DFT results

* NbVO4 (Pbcn): HSE06 largest atomic moment 1.50 μB, magnetisation 0.18 T, lead of parallel spins over the best other order -8 meV per magnetic atom